Simulation summary

| compound | symmetry | case | method | remark | result | measured |
|---|---|---|---|---|---|---|
| lithium tetrachlorozincate (Li2ZnCl4) | I41/amd | Se replacing Cl (Se_Cl), 1 of 16 replaced | mBJ | doubtful | total spin magnetic moment of the cell 1 μ_B; largest atomic spin magnetic moment 0.618 μ_B | - |
| Sn3S2Se4 | P3m1 | Br replacing Se (Br_Se) (site 4 of 4), 1 of 16 replaced | PBE+D3(BJ) | doubtful | substitution energy E_sub -0.59 eV | - |
| Zr2RuC | P63/mmc | neutral C vacancy, 32-atom cell, from the pure elements | DFT-r2SCAN | - | formation enthalpy 2.10 eV | - |
| L10 PtNi (110) surface | P4/mmm | film 15.4 angstroms in thickness | DFT-PBEsol | - | average DOS within approximately ±0.2 eV of the Fermi level 1.579 states/eV per atom; spin polarization near the Fermi level -54.39 %; largest atomic spin magnetic moment 0.832 μ_B | - |
| Li2TiWO6 | R3 | Ta substituting for W, 1 in 4 | DFT-PBE | - | a 5.122 Å; lattice constant c 13.76 Å; mean dopant-site bond length (CN = 6) 2.002 Å; volume change per atom 0.790 % | - |
| NbTaTiC3 | Pm | neutral O interstitial (O_i), periodic cell with 24 atoms | DFT-PBEsol | - | average DOS within approximately ±0.4 eV of the Fermi level 0.307 states/eV per atom | - |
| Al5P4As | Imm2 | (100) surface, 7.8 Å film | PBE+D3(BJ) | doubtful: it includes the strain energy of another functional's geometry | E_surf 1.10 J/m² | - |
| rutile TiO2 | P42/mnm | (100) surface, 7.0 Å film | DFT-PBE | - | electron affinity 5.72 eV | TiO2 (rutile, P42/mnm): electron affinity 4 eV |